First-principles data

Mg4CuIn in C2/c; MACE-MPA-0 (machine-learned potential); shear modulus (Hill average) 11.15 GPa; Young's modulus (Hill average) 30.55 GPa; Poisson's ratio (Hill average) 0.370; longitudinal speed of sound in a polycrystal 3.880 km/s; transverse speed of sound in a polycrystal 1.765 km/s; elastic Debye temperature 213.7 K
rhombohedral perovskite lanthanum gallate; DD-RSH-CAM; calculated widest gap near the Fermi level 6.750 eV; calculated gap between filled and empty levels 6.750 eV; vs measured: LaGaO3 (orthorhombic perovskite, Pnma): band gap 4.4 eV
MgCoGe(100) in P4/nmm, thickness t = 13.4 Å; DFT (PBEsol); work function 4.34 eV
TaVCrCo in I4/mmm; DFT (PBEsol); Poisson's ratio (Hill average) 0.359; longitudinal speed of sound in a polycrystal 5.272 km/s; transverse speed of sound in a polycrystal 2.471 km/s; elastic Debye temperature 352.6 K
RhIn2 in Fm-3m; DFT (r2SCAN); lattice constant a 6.321 Å; density 8.747 g/cm³; mean distance to the nearest neighbour 2.737 Å; shortest distance between two atoms 2.737 Å
Y5Rh2Pt in Fmmm, neutral Pt vacancy, 32-atom host supercell, chemical potentials taken from the elemental phases; DFT (r2SCAN); formation energy 3.71 eV
CsHgBrI2(010) in P2_1/m, thickness t = 13.4 Å; DFT (LDA); ionization energy 6.24 eV
HfTiAg2(110) in P4mm, thickness t = 9.4 Å; r²SCAN+SOC (remark: doubtful: it includes the strain energy of another functional's geometry); surface energy 1.73 J/m²
Ti13Mo13Si2C24 in P1, intermediate pair configuration; DFT (PBEsol); density of states within about 0.4 eV of the Fermi level 0.149 states/eV per atom; interaction energy of the pair (negative for attraction) -0.490 eV
Mg3Nb6O11 in P-3m1, Ca-on-Mg substitution (4-fold site), substituted fraction x = 1/6; DFT (r2SCAN); lattice constant a 6.087 Å; lattice constant c 7.520 Å; mean distance from the doped site to its 4 nearest neighbours 2.156 Å; change in volume per atom 2.006 %
CaRuAsF(100) in P4/nmm, thickness t = 4.0 Å; vdW-DF (remark: doubtful: it includes the strain energy of another functional's geometry); surface energy 1.11 J/m²
hafnium ditelluride in R-3m, 2D slab, 1L; DFT (LDA); density of states within about 0.2 eV of the Fermi level 0.284 states/eV per atom
Na3Ba3As2Bi, (10-10)-oriented film, thickness ≈ 7 Å, indices referred to the ordered cell, Sr substituted for the outermost Ba; hybrid DFT (HSE06); electron affinity 2.31 eV
Cu3AsS4 in I-42m, Ga-on-Cu substitution (site 1 of 2), substituted fraction x = 1/12; DFT (r2SCAN); density of states within about 0.4 eV of the Fermi level 0.277 states/eV per atom
Ti3AgAl4 in P2/m, W-on-Ti substitution (next to 8 Al and 4 Ti), x_W = 8.33%; DFT (r2SCAN); lattice constant a 4.923 Å; lattice constant b 2.826 Å; lattice constant c 9.407 Å; mean distance from the doped site to its 12 nearest neighbours 2.805 Å; change in volume per atom -0.512 %
nickel difluoride in Cmmm, Cu-on-Ni substitution, substituted fraction x = 1/8; DFT (PBEsol) (remark: doubtful: it relaxed to a cell whose proportions differ from the given one's by over 8%); substitution energy 0.60 eV
YRhBi2 in P4/nmm, neutral Rh vacancy, 32-atom host supercell, chemical potentials taken from the elemental phases; hybrid DFT (HSE06) (remark: doubtful: it includes the strain energy of another functional's geometry); formation energy 0.46 eV
KTlTe5 in Cm, Si-on-Tl substitution, substituted fraction x = 1/4; BEEF-vdW; substitution energy 1.74 eV
GaAlNSb in Cc, (010) surface, 7.5 Å film; HISS+SOC; calculated band gap 1.45 eV
CsAuSe3(001) in C2/c, thickness t = 10.6 Å; DFT (LDA); electron affinity 3.42 eV
BaMoF6, (11-20)-oriented film, approximately 11 Å thick, indexed in the unit cell of the ordered structure; DFT (r2SCAN); magnetic moment 0.25 μB per atom
YAu4Zn3 in R-3m, Sc-on-Y substitution, substituted fraction x = 1/4; DFT (r2SCAN); substitution energy 0.64 eV
MgScAg10 in Imm2; DFT (r2SCAN); density of states within about 0.4 eV of the Fermi level 0.390 states/eV per atom; energy of mixing from ScAg5 and MgAg5 in the P-62m structure 8.631 meV/atom
In3Ga2PSb4 in Imm2, (100) surface, 4.4 Å film; DFT (r2SCAN); surface energy 0.39 J/m²